Relaxed structures from a DFT study of interstitial O near the interface of SiO2 on the polar faces of 4H-SiC (model 3)

They can include metastable forms and reference structures, such as a clean host or a free molecule. Learned potentials proposed many of the starting structures, and made any amorphous part.

A periodic cell (C182H16O125Si238, charge -2), relaxed in HSE06:
561
Lattice="10.6704 11.089 0 -11.524 11.089 0 -0.2774 0.1456 26.3739" pbc="T T T"
C 4.119 4.497 0.605
C 3.271 7.488 0.586
C 3.684 15.584 0.614
C 2.842 18.572 0.592
C 1.954 2.183 0.744
C -0.974 3.013 0.727
C 1.15 5.222 0.741
C -5.593 9.642 0.684
C 5.505 9.65 0.678
C -0.394 11.146 0.748
C -3.496 11.877 0.68
C 7.602 11.881 0.674
C -6.497 12.613 0.703
C 4.596 12.618 0.705
C -1.398 14.103 0.738
C -4.391 14.854 0.679
C 6.697 14.854 0.683
C 0.034 0.054 0.751
C -1.806 5.969 0.788
C -4.794 6.708 0.764
C 6.311 6.711 0.759
C 0.329 8.174 0.787
C -2.59 8.982 0.812
C 8.509 8.981 0.821
C -8.689 10.411 0.835
C 2.407 10.415 0.83
C 1.525 13.275 0.752
C 0.721 16.311 0.754
C -2.231 17.058 0.8
C -0.098 19.262 0.8
Si -7.813 13.84 1.24
Si 3.281 13.84 1.25
Si 0.722 3.498 1.335
Si -2.255 4.244 1.324
Si 2.86 5.742 1.27
Si -3.075 7.204 1.348
Si -6.091 7.939 1.311
Si 5.01 7.943 1.301
Si -6.914 10.885 1.289
Si 4.181 10.889 1.287
Si -1.756 12.355 1.287
Si 9.341 12.356 1.284
Si -4.791 13.117 1.319
Si 6.303 13.117 1.319
Si 0.295 14.588 1.349
Si -2.679 15.333 1.332
Si -5.678 16.072 1.308
Si 5.413 16.071 1.314
Si 2.431 16.829 1.277
Si -0.109 6.458 1.37
Si 2.024 8.662 1.377
Si -0.873 9.447 1.406
Si -3.925 10.182 1.377
Si 7.172 10.185 1.373
Si -0.537 17.547 1.38
Si -3.499 18.295 1.357
Si 1.598 19.749 1.381
Si -1.299 20.537 1.418
Si -9.902 11.637 1.626
Si 1.195 11.636 1.625
C 0.743 3.495 3.215
C -2.25 4.236 3.208
C 2.883 5.731 3.17
C -0.103 6.46 3.244
C -3.089 7.217 3.224
C -6.094 7.941 3.201
C 5.009 7.943 3.184
C -3.935 10.163 3.241
C 7.163 10.164 3.24
C -6.932 10.887 3.198
C 4.166 10.891 3.192
C -1.798 12.365 3.203
C 9.299 12.365 3.2
C -4.8 13.111 3.202
C 6.296 13.111 3.201
C -7.803 13.848 3.158
C 3.291 13.851 3.17
C 0.317 14.589 3.235
C -2.673 15.326 3.219
C -5.666 16.068 3.188
C 5.426 16.069 3.197
C 2.453 16.82 3.182
C -3.511 18.306 3.235
C 2.037 8.669 3.253
C -0.926 9.43 3.27
C -0.528 17.55 3.257
C 1.609 19.755 3.263
C -1.35 20.516 3.288
C -9.913 11.633 3.412
C 1.184 11.637 3.408
Si 2.452 3.998 3.822
Si -3.523 5.476 3.84
Si 4.584 6.219 3.826
Si -3.088 13.598 3.843
Si 8.009 13.599 3.84
Si -6.092 14.347 3.822
Si 5.006 14.344 3.825
Si 2.028 15.09 3.835
Si -3.952 16.565 3.842
Si 4.153 17.304 3.837
Si 0.308 1.797 3.911
Si -0.536 4.731 3.852
Si 1.607 6.945 3.877
Si -1.378 7.702 3.872
Si -4.378 8.432 3.852
Si 6.716 8.433 3.854
Si -7.358 9.169 3.865
Si 3.745 9.17 3.856
Si 0.758 9.889 3.94
Si -2.219 10.651 3.879
Si 8.875 10.655 3.879
Si -5.226 11.387 3.852
Si 5.87 11.387 3.851
Si -8.183 12.138 3.889
Si 2.914 12.135 3.891
Si -0.119 12.883 3.912
Si -0.963 15.826 3.867
Si 1.18 18.034 3.877
Si -1.803 18.787 3.886
Si 0.337 20.977 3.95
C 2.457 3.987 5.706
C -0.532 4.724 5.725
C -3.522 5.475 5.731
C 4.598 6.22 5.703
C -1.392 7.706 5.742
C -4.383 8.429 5.739
C 6.718 8.428 5.74
C 3.752 9.179 5.729
C -5.226 11.383 5.74
C 5.874 11.384 5.737
C -3.089 13.601 5.736
C 8.007 13.598 5.731
C -6.084 14.345 5.717
C 5.013 14.344 5.719
C 2.034 15.09 5.733
C -3.944 16.564 5.731
C 4.157 17.305 5.729
C 0.319 1.789 5.784
C 1.609 6.952 5.757
C -7.362 9.172 5.755
C 0.747 9.912 5.793
C -2.23 10.647 5.763
C 8.866 10.648 5.764
C -8.196 12.13 5.768
C 2.9 12.134 5.772
C -0.11 12.881 5.785
C -0.953 15.831 5.754
C 1.183 18.041 5.764
C -1.807 18.786 5.771
C 0.332 20.991 5.818
Si 0.758 3.523 6.402
Si -2.23 4.24 6.357
Si 2.902 5.705 6.356
Si -0.123 6.456 6.362
Si -3.089 7.204 6.368
Si -6.086 7.937 6.372
Si 5.004 7.934 6.388
Si 2.046 8.695 6.389
Si -0.95 9.408 6.429
Si -3.939 10.148 6.373
Si 7.153 10.146 6.374
Si -6.927 10.893 6.384
Si 4.173 10.889 6.386
Si -9.916 11.647 6.408
Si 1.178 11.639 6.408
Si -1.812 12.37 6.388
Si 9.287 12.376 6.387
Si -4.804 13.112 6.351
Si 6.298 13.109 6.351
Si -7.789 13.864 6.37
Si 3.314 13.86 6.372
Si 0.329 14.604 6.387
Si -2.662 15.333 6.358
Si -5.661 16.078 6.35
Si 5.44 16.072 6.35
Si 2.459 16.81 6.377
Si -0.525 17.556 6.39
Si -3.522 18.291 6.371
Si 1.611 19.76 6.411
Si -1.384 20.506 6.414
C -2.244 4.227 8.234
C 2.975 5.634 8.173
C -0.227 6.435 8.173
C -3.114 7.21 8.247
C 2.072 8.815 8.2
C -4.8 13.104 8.23
C 6.295 13.107 8.23
C -7.783 13.833 8.247
C 3.308 13.864 8.249
C -2.642 15.335 8.236
C -5.634 16.067 8.232
C 5.432 16.073 8.233
C 0.766 3.531 8.278
C -6.098 7.932 8.257
C 4.993 7.928 8.264
C -0.94 9.407 8.307
C -3.94 10.137 8.257
C 7.156 10.139 8.258
C -6.933 10.881 8.262
C 4.183 10.911 8.263
C -9.918 11.643 8.298
C 1.171 11.672 8.297
C -1.805 12.368 8.259
C 9.29 12.37 8.258
C 0.335 14.612 8.272
C 2.454 16.814 8.264
C -0.517 17.568 8.277
C -3.511 18.291 8.25
C 1.605 19.764 8.297
C -1.38 20.51 8.301
Si -4.358 14.841 8.829
Si 6.729 14.834 8.83
Si -0.108 0.061 8.927
Si 2.03 2.302 8.915
Si -0.932 3.014 8.871
Si 1.205 5.364 8.935
Si -1.83 5.969 8.851
Si -4.797 6.715 8.862
Si 6.289 6.722 8.863
Si 3.179 7.408 8.946
Si -2.632 8.913 8.917
Si 5.434 9.638 8.881
Si -5.649 9.653 8.88
Si -8.641 10.404 8.913
Si 2.467 10.436 8.892
Si -0.532 11.124 8.929
Si -3.512 11.867 8.857
Si 7.584 11.869 8.858
Si -6.52 12.615 8.866
Si 4.585 12.627 8.868
Si 1.611 13.379 8.915
Si -1.373 14.088 8.87
Si -7.35 15.556 8.86
Si 3.726 15.577 8.882
Si 0.752 16.332 8.908
Si -2.227 17.07 8.876
Si 2.876 18.529 8.918
Si -0.1 19.288 8.942
Si -3.084 20.003 8.916
Si 0.42 8.11 8.957
O 1.593 6.962 9.454
C -3.935 3.753 10.693
C -4.783 6.715 10.739
C -3.521 11.858 10.729
C 7.578 11.856 10.73
C -6.529 12.618 10.75
C -1.374 14.085 10.748
C -4.358 14.843 10.692
C -5.192 17.804 10.746
C -0.114 0.062 10.839
C -0.953 2.98 10.756
C -1.784 5.982 10.75
C -2.651 8.91 10.837
C -5.658 9.648 10.765
C 5.454 9.654 10.772
C -8.642 10.399 10.807
C 2.458 10.413 10.802
C -0.547 11.165 10.846
C 4.569 12.625 10.752
C -9.478 13.362 10.831
C 1.619 13.381 10.824
C -7.375 15.571 10.768
C 3.719 15.578 10.774
C 0.751 16.332 10.807
C -2.199 17.073 10.76
C 2.871 18.52 10.827
C -3.065 19.993 10.831
C 1.156 5.163 10.879
C 3.374 7.452 10.9
C 0.288 8.261 10.934
C -0.089 19.299 10.861
Si -2.209 4.251 11.296
Si -5.22 4.985 11.291
Si -4.803 13.11 11.268
Si 6.297 13.11 11.271
Si -2.643 15.337 11.297
Si -5.655 16.077 11.29
Si 0.732 3.483 11.441
Si -3.067 7.158 11.421
Si -6.072 7.917 11.38
Si 5.054 7.926 11.418
Si -3.945 10.138 11.379
Si 7.156 10.14 11.379
Si -6.927 10.891 11.381
Si 4.17 10.886 11.381
Si -9.916 11.644 11.432
Si 1.181 11.643 11.428
Si -1.857 12.385 11.418
Si 9.238 12.382 11.42
Si 0.313 14.605 11.402
Si -3.498 18.246 11.428
Si 2.865 5.705 11.473
Si -0.077 6.481 11.461
Si -9.047 8.695 11.484
Si 2.05 8.691 11.493
Si -0.965 9.457 11.544
Si -7.765 13.871 11.456
Si 3.336 13.866 11.458
Si 2.447 16.79 11.464
Si -0.511 17.568 11.453
Si -1.375 20.528 11.507
C -2.184 4.259 13.123
C -5.24 4.991 13.107
C -4.809 13.09 13.079
C 6.292 13.088 13.081
C -2.614 15.35 13.12
C -5.667 16.081 13.109
C 0.704 3.499 13.325
C -6.068 7.884 13.255
C 5.056 7.889 13.294
C -3.96 10.117 13.259
C 7.148 10.113 13.258
C -6.909 10.885 13.266
C 4.195 10.886 13.273
C -9.917 11.676 13.319
C 1.181 11.684 13.318
C -1.916 12.401 13.35
C 0.284 14.614 13.284
C -0.066 6.492 13.4
C -3.07 7.11 13.354
C -9.013 8.723 13.422
C 2.088 8.734 13.45
C 9.184 12.393 13.352
C -7.727 13.873 13.447
C 3.371 13.875 13.441
C 2.44 16.769 13.426
C -0.484 17.581 13.374
C -3.488 18.198 13.359
C 2.869 5.675 13.457
C -0.957 9.48 13.51
C -1.366 20.553 13.473
Si -2.813 2.662 13.841
Si -4.353 8.356 13.827
Si -5.203 11.429 13.758
Si 5.902 11.425 13.76
Si -0.187 12.889 13.828
Si -3.243 13.751 13.84
Si 4.209 17.23 13.846
Si 0.237 1.789 13.853
Si -0.578 4.763 13.888
Si -3.557 5.27 13.858
Si 4.637 6.145 13.86
Si 6.756 8.357 13.851
Si -7.239 9.164 13.948
Si -8.164 12.117 13.907
Si 2.936 12.115 13.906
Si -5.876 14.396 13.868
Si 5.225 14.394 13.87
Si -1.009 15.855 13.873
Si -3.988 16.357 13.861
Si 2.388 3.914 14.044
Si 1.649 7.001 14.036
Si -1.385 7.69 14.017
Si 3.865 9.163 13.967
Si -2.325 10.674 14.002
Si 8.78 10.667 13.989
Si 1.965 15.007 14.024
Si 1.226 18.087 14.023
Si -1.804 18.775 14.003
Si -10.287 9.994 14.058
Si 0.806 10 14.07
C -3.935 3.736 15.084
C -4.359 14.823 15.084
O 6.03 11.648 15.379
O -5.096 11.654 15.377
O -0.331 12.968 15.444
O 0.095 1.831 15.47
O -0.884 4.826 15.528
O 4.883 5.938 15.474
H -1.429 7.653 15.5
O -4.389 8.259 15.455
O 6.748 8.268 15.481
O -8.105 11.932 15.534
O 2.997 11.945 15.534
O -1.307 15.935 15.509
O 4.422 17.027 15.462
H -1.813 18.744 15.486
O -6.871 9.138 15.584
O 4.253 9.148 15.603
O -2.658 10.706 15.637
O 8.467 10.686 15.629
O 2.052 3.621 15.684
O 1.758 7.199 15.684
O -10.077 10.238 15.709
O 1.009 10.268 15.72
O 1.624 14.74 15.662
O 1.342 18.283 15.666
H -3.929 3.731 16.168
H -4.356 14.817 16.168
Si -4.011 11.114 16.439
Si 7.117 11.105 16.438
Si 1.015 2.634 16.517
Si -5.546 8.744 16.471
Si 5.577 8.748 16.486
Si 0.591 13.752 16.501
Si -9.126 11.256 16.583
Si 1.97 11.277 16.584
Si -0.566 4.875 17.104
Si 4.729 6.054 17.062
Si -1.005 15.984 17.09
Si 4.285 17.137 17.053
Si 1.87 6.757 17.228
Si 1.438 17.853 17.219
O -4.812 9.954 17.264
O 6.314 9.958 17.277
O -9.814 12.528 17.342
O 1.284 12.56 17.328
O 0.006 3.417 17.514
O 0.614 5.85 17.527
O 3.197 5.897 17.49
O -5.875 7.529 17.488
O 5.246 7.532 17.502
O -3.647 12.296 17.462
O 7.48 12.294 17.454
O -0.418 14.532 17.499
O 0.165 16.971 17.508
O 2.754 16.977 17.487
O -8.374 10.534 17.808
O 2.716 10.555 17.812
O -6.011 15.949 17.799
O 5.076 15.947 17.788
O -1.75 5.487 18.037
O -2.191 16.589 18.021
O 1.829 7.852 18.422
O 1.401 18.946 18.414
Si 7.177 12.751 18.947
Si -3.932 12.752 18.958
O -4.486 14.266 19.024
O 6.614 14.263 19.005
Si -5.796 15.194 19.203
Si 5.305 15.192 19.192
Si -1.461 6.276 19.446
O -0.577 7.652 19.436
Si -8.514 10.538 19.417
Si 2.586 10.54 19.42
Si -1.892 17.366 19.438
O -1.008 18.742 19.433
O -7.051 14.266 19.634
O 4.049 14.269 19.631
Si 0.922 8.222 19.719
O -5.004 11.772 19.689
O 6.101 11.775 19.679
Si 0.493 19.312 19.715
O -9.935 9.833 19.833
O 1.168 9.833 19.838
O -2.535 12.676 19.776
O 8.57 12.67 19.769
O -7.266 9.625 19.922
O 3.838 9.624 19.914
O -2.916 6.701 19.987
O -3.342 17.777 20
O -8.458 12.032 20.06
O 2.645 12.032 20.069
O -5.098 5.225 20.321
O -5.535 16.312 20.336
O -0.693 5.193 20.39
O -1.108 16.273 20.359
O -5.215 7.877 20.501
O 5.889 7.874 20.517
Si -4.315 6.564 20.767
Si -7.678 13.273 20.758
Si 3.427 13.275 20.759
Si -4.742 17.645 20.782
Si -6.317 8.938 21.033
Si 4.783 8.94 21.032
O 1.37 7.633 21.172
O 0.947 18.723 21.167
Si -5.249 11.694 21.298
Si 5.856 11.695 21.288
Si 8.638 12.748 21.374
Si -2.474 12.774 21.38
O -5.512 10.162 21.745
O 5.587 10.166 21.738
O -6.504 12.63 21.673
O 4.608 12.638 21.668
O -8.6 14.147 21.748
O -1.636 3.145 21.805
Si -0.738 4.476 21.832
O 2.505 14.145 21.753
O -2.101 14.272 21.804
Si -1.165 15.58 21.813
O -7.273 8.126 22.039
O 3.821 8.136 22.038
O -1.408 11.749 22.011
O 9.689 11.702 21.999
O -3.926 12.335 21.973
O 7.182 12.325 21.967
O 2.797 5.707 22.095
O 2.363 16.79 22.092
O -3.975 6.391 22.341
Si 2.478 7.285 22.3
Si 2.051 18.369 22.298
O 0.706 4.151 22.446
O 0.272 15.224 22.426
O -4.401 17.461 22.356
Si 2.306 4.261 22.625
Si 1.871 15.344 22.623
O -1.48 5.488 22.824
O -1.874 16.637 22.786
O -2.35 9.649 23.271
O 8.776 9.602 23.276
Si -2.861 5.996 23.431
Si -3.269 17.066 23.429
Si 9.504 11.038 23.453
Si -1.601 11.073 23.459
O 2.029 7.609 23.858
O 1.606 18.686 23.858
O -11.223 11.04 24.122
O -0.131 11.053 24.122
O 2.72 4.19 24.202
O 2.267 15.28 24.205
O -2.415 7.287 24.272
O -2.882 18.343 24.316
Si -3.03 8.742 24.426
Si -3.458 19.818 24.438
O -3.412 4.963 24.511
O -4.634 8.613 24.532
O 6.46 8.649 24.524
O -2.509 11.931 24.47
O 8.584 11.889 24.458
O -3.75 15.966 24.478
O -6.241 15.236 24.613
O 4.82 15.167 24.628
O -7.121 9.091 24.693
O 3.97 9.112 24.689
O -5.132 11.087 24.679
O 5.941 11.128 24.68
O -4.417 13.503 24.676
O 6.758 13.54 24.667
O 4.073 6.407 24.76
O 3.648 17.474 24.765
Si 3.919 4.827 25.117
Si -7.92 7.719 25.061
Si 3.174 7.737 25.059
Si 3.476 15.895 25.123
Si -5.703 9.661 25.21
Si 5.385 9.69 25.204
Si -3.941 12.077 25.208
Si 7.162 12.089 25.2
Si -4.77 14.959 25.205
Si 6.31 14.965 25.212
Si -10.703 11.483 25.577
Si 0.392 11.494 25.577
O 1.366 1.962 25.718
O 0.935 13.064 25.724
O -2.555 9.422 25.8
O 8.554 9.406 25.809
O -9.356 10.55 25.8
O 1.74 10.563 25.795
H -1.222 3.177 26.004
H 0.82 5.364 26.017
H -5.057 6.851 26.044
H 6.058 6.857 26.039
H -6.763 12.739 25.979
H 4.324 12.751 25.981
H -1.64 14.272 26.015
H 0.39 16.45 26.031
H -2.052 6.132 26.074
H 0.053 8.331 26.065
H -2.476 17.22 26.086
H -0.377 19.419 26.077
